Computed values

Compound, Symmetry, Case, Functional, Remark, Result
CrOBr, -, sheet, r²SCAN, -, ionization energy 6.03 eV
Sc5Co3Pt6Al7, P-6, -, GGA-PBE, -, heat of formation -0.79 eV atom⁻¹
Ta3AlC2, P63/mmc, -, GGA-PBE, doubtful: it includes the strain energy of another functional's geometry, heat of formation -0.61 eV atom⁻¹
IrO8Ru3, #65, -2% biaxial strain in the (010) plane, r²SCAN, -, V/N 10.2 Å³/atom